Computed values

| Crystal | Space group | System | Method | Result |
|---|---|---|---|---|
| α-PtZr | - | - | DFT (r2SCAN) | DOS within ~0.4 eV of E_F 0.455 states/eV per atom |
| Au6CuPdIn2 | P3m1 | 2 + 2 superlattice | DFT (r2SCAN) | DOS within ~0.4 eV of E_F 0.343 states/eV per atom |
| WPtAl | P4/nmm | - | MN15-L | DOS within ~0.4 eV of E_F 0.421 states/eV per atom |
| MgCo2Zn3SnSi | P3m1 | 1 + 1 superlattice | SCAN | DOS within ~0.4 eV of E_F 0.397 states/eV per atom |
| WNbB4 | R3m, No. 160 | 1 + 1 superlattice | DFT (PBEsol) | DOS within ~0.4 eV of E_F 0.239 states/eV per atom |
| TaTi | Pmmm | 1 + 1 superlattice | DFT (PBEsol) | DOS within ~0.4 eV of E_F 1.266 states/eV per atom |
| Fe2Pt3Co | P4/mmm | - | DFT (r2SCAN) | DOS within ~0.4 eV of E_F 0.663 states/eV per atom; spin polarization near the Fermi level -56.42 %; largest local spin magnetic moment μ_spin 3.276 μ_B |
| CuCo4W | F-43m, No. 216 | - | DFT (PBEsol) | DOS within ~0.4 eV of E_F 1.253 states/eV per atom |
| Ta3Sb | Pm-3n, No. 223 | - | r2SCAN+SOC | DOS within ~0.4 eV of E_F 0.452 states/eV per atom |
| MoVC2 | P3m1, No. 156 | 4 + 4 superlattice | DFT-LDA | DOS within ~0.4 eV of E_F 0.601 states/eV per atom; largest local spin magnetic moment μ_spin 0.001 μ_B |
| InHfN2 | P4/mmm, No. 123 | 3 + 3 superlattice | AM05 | DOS within ~0.4 eV of E_F 0.184 states/eV per atom |
| GaAl4Co4Ge | P-3m1, No. 164 | 1 + 1 superlattice | rMGGAC | DOS within ~0.4 eV of E_F 0.695 states/eV per atom |